## OH-terminated amorphous SiO$_2$ (4.1 OH nm⁻²), Cl atom (in Cl3Ta; bonded to Ta; accepting an H bond from O; Cl-Ta 2.33 Å; one of 2 alike) of the adsorbed product of the step O-H* + O-TaCl4* → (O)2TaCl3* + HCl (earlier: TaCl5 binds at O-H and loses Cl as HCl), adsorbed at an areal density of 0.69/nm²
HSE06 ΔSCF on r2SCAN+rVV10 geometries results
remark: not checked against measurements; one small patch, and a learned potential made the glass; the surface is metastable, as it has a lower form; the product may have lower forms
Cl 2p3/2 binding energy shift relative to the average over inequivalent Cl atoms bonded to Ta in gas-phase TaCl$_5$: -0.44 eV